Computed values

crystal  space group  case  functional  result
BN (boron nitride)  F-43m  platinum-on-boron substitution (PtB)  r2SCAN meta-GGA  d_min(Pt–N), q = -1 1.91 Å; Δr(Pt) from the lattice site, q = -1 0.12 Å; d_min(Pt–N), q = -2 1.94 Å; Δr(Pt) from the lattice site, q = -2 0.03 Å; d_min(Pt–N), q = -3 1.96 Å; Δr(Pt) from the lattice site, q = -3 0.02 Å
ordered Ga₀.₁₂₅Al₀.₈₇₅N  Cm  platinum interstitial defect (Ptᵢ), chemically ordered alloy  HSE06 hybrid DFT  d_min(Pt–N), q = -2 2.00 Å